Calculated properties

crystal; symmetry; functional; V/N [Å3/atom]
Na2Zn17; R-3m; r2SCAN; 15.7